Simulation summary

MgZn2Hg3S5Se (Cm) | HSE06 hybrid DFT (remark: doubtful: it includes the strain energy of another functional's geometry) | energy of mixing from MgZn5S5Se and MgHg5S5Se in the Cm structure: 8.200 meV/atom